Simulation summary

## RhRu15GdGe15 (R3)
r²SCAN results
formation enthalpy: -0.2 eV atom⁻¹

## Co4Zr3Si4 (I4/mmm)
LDA results
formation enthalpy: -0.9 eV atom⁻¹

## H2Si2O3 (R3m)
r2SCAN+D4 results
formation enthalpy: -1.9 eV atom⁻¹

## AlAu3Pt5 (C2/m)
r²SCAN results
formation enthalpy: -0.3 eV atom⁻¹

## Ca2SrO3 (C2/m)
r²SCAN results
formation enthalpy: -3.1 eV atom⁻¹

## Ta2Al3Gd4TlO16 (Cc)
r2SCAN+rVV10 results
formation enthalpy: -3.4 eV atom⁻¹

## Al16Ga8In8O47Te (P1)
HSE results
formation enthalpy: -2.3 eV atom⁻¹

## TaCuO3 (P-1)
r²SCAN results
formation enthalpy: -2.2 eV atom⁻¹

## Al5Sc4La6BO24 (I-4c2)
HSE results
formation enthalpy: -3.4 eV atom⁻¹

## ThSiN (R-3m)
r²SCAN results
formation enthalpy: -1.3 eV atom⁻¹

## AuGdO3 (Pbcm)
r²SCAN results
formation enthalpy: -2.0 eV atom⁻¹

## Ni3YGe3 (P4/nmm)
r²SCAN results
formation enthalpy: -0.5 eV atom⁻¹

## Mn5AlB6 (Pmmm)
r²SCAN results
formation enthalpy: -0.4 eV atom⁻¹

## Al4InNa3K2Rb6F24 (R-3m)
r²SCAN results
formation enthalpy: -3.4 eV atom⁻¹

## Ni9La15O32 (P1)
r2SCAN+U results
formation enthalpy: -2.9 eV atom⁻¹

## Cd7Mg16Sb2Te23 (P1)
HSEsol results
formation enthalpy: -0.8 eV atom⁻¹